Q: What does r²SCAN+rVV10 give for P63/mmc Mg(10-10) on I4/mmm Ca4P2O(001)?
A: The d_min (film–substrate) is 2.57 angstrom and the interface dipole potential step ΔV is 1.30 eV.